lithium indium disulfide (I4_1/amd, No. 141) / SevenNet-l3i5 (machine-learned potential) / formation energy -0.86 eV/atom
Cu2RbCs3P2 (Pm, No. 6) / r2SCAN+D3(BJ) (remark: doubtful: it includes the strain energy of another functional's geometry) / formation energy -0.39 eV/atom
Rb3K3TeS2Se3 (R3) / LAK (remark: doubtful: it includes the strain energy of another functional's geometry) / formation energy -1.10 eV/atom
GaPdMg5 (P4/mmm, No. 123) / r2SCAN-L / formation energy -0.27 eV/atom
Hf3Zr2TiSn2 (Fmmm) / r2SCAN meta-GGA / formation energy -0.30 eV/atom
Rb4KH5 (R-3m) / TM / formation energy -0.22 eV/atom
AlGa2N2Sb (P3m1, No. 156) / SCAN (remark: doubtful: it includes the strain energy of another functional's geometry) / formation energy -0.49 eV/atom
Cs2RbSbF6 (Fm-3m) / HSE06 hybrid DFT / formation energy -2.63 eV/atom
AgCuB2Se4 (P-1, No. 2) / GAM / formation energy 0.08 eV/atom
VFeCoSi (F-43m) / RPA@PBEsol (remark: doubtful: it includes the strain energy of another functional's geometry) / formation energy -0.38 eV/atom
Al3AsSb2 (P3m1, No. 156) / PET-MAD-S 1.6 (machine-learned potential) / formation energy -0.34 eV/atom
hexagonal InSc3 / HSE06 hybrid DFT / formation energy -0.34 eV/atom